(10-10)-oriented NiPd surface in P-3m1, trigonal, 6.9 Å film by PBEsol → magnetic moment 0.53 μB per atom
(010)-oriented B2FeV surface in Amm2, orthorhombic, 7.5 Å film by PBE → magnetic moment 0.42 μB per atom
FeSe in P63/mmc by r2SCAN → magnetic moment 1.27 μB per atom
FeNiTe2Tl in F222, orthorhombic by PBEsol → magnetic moment 0.49 μB per atom